First-principles data

Q: What does DFT (PBE) give for GaAlAs2 in P3m1 (+1.2% biaxial strain in the (0001) plane)?
A: The directionally averaged hole effective mass (harmonic mean) is 0.138 mₑ, the E$_{strain}$ is 3.030 meV/atom and the average of the two in-plane principal stresses (tension taken as positive) is 1.744 GPa.

Task: estimate the DFT (PBEsol) result for L10 NiCo in #123 (at 10 GPa).
Answer: unit-cell edge length a 2.395 angstrom, lattice parameter c 3.486 angstrom, calculated density 9.767 g/cm^3, average nearest-neighbour interatomic distance 2.395 angstrom, shortest Ni–X distance (X in the first shell) 2.395 angstrom and first-shell Ni bond distance (max.) 2.430 angstrom